Calculated properties

Compound  Symmetry  Case  experiment  Functional  Remark  Result
W3MoSe6Te2  P3m1  -  -  rev-vdW-DF2  -  calculated lowest direct bandgap 1.151 eV
CoZn3Fe8O16  P-4m2  -  -  r²SCAN  -  largest on-site spin moment 4.140 Bohr magnetons
tetragonal ordered Sr$_{0.5}$Ca$_{0.5}$TiO$_{3}$  P4mm, tetragonal  -  -  r²SCAN  -  formation energy per atom -3.46 eV atom⁻¹
hexagonal ordered Ti$_{2}$In$_{0.5}$Al$_{0.5}$O  P-6m2, hexagonal  (10-10) in-plane biaxial strain of -1.6%  -  GGA-PBE  -  calculated band gap E$_{g}$ 0.00 eV
tetragonal ZrNb$_{2}$N$_{3}$  I4/mmm, tetragonal  -  -  PET-OMat-S (machine-learned potential)  -  cell volume per atom 11.5 A^3/atom
NaAuBr3  C2/m  -  -  PW91  -  calculated lowest direct bandgap 0.377 eV
cubic Fe (elemental iron)  Fm-3m, cubic  -  Fe (bcc, Im-3m): Young's modulus = 200 GPa (average); Fe (α, Im-3m): shear modulus = 82 GPa (293 K)  GGA-PBEsol  doubtful  density of states within about 0.2 eV of the Fermi energy 1.628 states/eV per atom; average electron speed at the Fermi level 3.744 10⁵ m/s; G$_{VRH}$ 191.4 GPa; E$_{VRH}$ 478.5 GPa; C$_{11}$ 472.1 GPa; C$_{12}$ 242.8 GPa
orthorhombic ordered Sn$_{0.5}$Si$_{0.25}$Ge$_{0.25}$O$_{2}$  Pmmm, orthorhombic  uniaxial strain ∥ [100]: -0.5%  -  PET-MAD-S 1.6+D3(BJ) (machine-learned potential)  -  cell volume per atom 10.3 A^3/atom
monoclinic Ni$_{2}$Co$_{2}$Zr$_{3}$Sr$_{3}$  Cm, monoclinic  -  -  PET-OMat-S (machine-learned potential)  -  lowest q = 0 optical phonon frequency ν$_{opt}$ (minus sign if imaginary) 53.06 cm^-1
tetragonal YOI (yttrium oxide iodide)  P4/nmm, tetragonal  lattice fixed to that of LaOI  -  PBE+D3(BJ)  without LO-TO splitting  ω$_{max}$(Γ) 444 cm^-1
tetragonal TaCrN$_{2}$  P4/mmm, tetragonal  ferromagnetic (001) planes stacked antiferromagnetically  -  TPSS  doubtful: it includes the strain energy of another functional's geometry  E − E(FM start) 92.44 meV per Cr atom
cubic perovskite barium metatitanate  -  +5.4% shear deformation between [001] and [110]  unstrained BaTiO3 (Pm-3m): band gap = 3.41 eV (thermal gap from high-temperature equilibrium conductivity (above 600 C), conductivity minimum vs PO2)  WC  -  calculated lowest direct bandgap 1.592 eV